Ga4Al2P3SbAs2 (Cm, #8) by GGA-PBE => mean As–neighbor distance (4 nearest neighbors) 2.483 Å, mean Sb–neighbor distance (4 nearest neighbors) 2.604 Å
In2Ga4PAs5 (Pm, #6) by GGA-PBE => mean As–neighbor distance (4 nearest neighbors) 2.549 Å
Ga3AsP2O12 (C2) by r²SCAN (remark: doubtful: two programs disagree under PBEsol) => mean As–neighbor distance (4 nearest neighbors) 1.683 Å
Al6As2PSb3 (Cm, #8) by GGA-PBE => mean As–neighbor distance (4 nearest neighbors) 2.540 Å, mean P–neighbor distance (4 nearest neighbors) 2.455 Å
In2Al2As2PSb (Amm2) by GGA-PBEsol => mean As–neighbor distance (4 nearest neighbors) 2.561 Å
B2AsN (Cm, #8) by GGA-PBEsol => mean As–neighbor distance (4 nearest neighbors) 2.030 Å, mean N–neighbor distance (4 nearest neighbors) 1.653 Å
ordered Ga0.5Al0.5Sb0.25As0.75 (Fmm2, #42) by GGA-PBEsol => mean As–neighbor distance (4 nearest neighbors) 2.471 Å
In2Ga4PSbAs4 (Pm) by GGA-PBE => mean As–neighbor distance (4 nearest neighbors) 2.570 Å, mean Sb–neighbor distance (4 nearest neighbors) 2.674 Å
InGaAlAs3 (Pm) by r²SCAN => mean As–neighbor distance (4 nearest neighbors) 2.520 Å
In5AlAs2P4 (Pmm2) by r²SCAN => mean As–neighbor distance (4 nearest neighbors) 2.596 Å
In10Al2AsPSb10 (P1, #1) by DFT-LDA => mean As–neighbor distance (4 nearest neighbors) 2.663 Å
In2Ga3AlSb2As4 (Cm, #8) by r²SCAN => mean As–neighbor distance (4 nearest neighbors) 2.544 Å, mean Sb–neighbor distance (4 nearest neighbors) 2.679 Å